Computed values

[r2SCAN] WZnO4 [No. 13]: E_f = -2.1 eV atom⁻¹ [measured: formation enthalpy = -1235 kJ/mol (298 K)]
[r²SCAN+rVV10 with HSE06 band edges] CaCrO4(101) [I41/amd] with a Cu2HgSiTe4(110) [I-42m] overlayer: barrier height for holes going from Cu2HgSiTe4 to CaCrO4 = 2.99 eV, barrier height for electrons going from CaCrO4 to Cu2HgSiTe4 = 0.127 eV
[r2SCAN] AlCu4 (201) surface [No. 198]: WF = 4.5 eV
[r²SCAN+rVV10] CsAu(110) [Pm-3m]/RbAu(110) [Pm-3m]: work of separation (WoS) = 0.611 J/m², shortest interatomic distance across the interface = 3.51 Å, interface dipole potential step ΔV = -0.125 eV